Formula  Symmetry  System  Theory  Remark  Result
CuNbPd6  Cmmm  ordered P4/mmm structure  HSE06  -  calculated band gap 0.0 eV
AgCoNi  P3m1  -  SevenNet-0 (machine-learned potential)  -  bulk modulus 138 GPa
Mo3Pt2  P63/mmc  -  HSE06  doubtful: it includes the strain energy of another functional's geometry  energy of formation 0.6 eV/atom
B4Co3Fe4Ni  Amm2  -  PBEsol  -  volume 8 Å³/atom